DFT results

## cubic Al3SmPb2O8 in No. 224
DFT-r2SCAN results
compression modulus: 108 GPa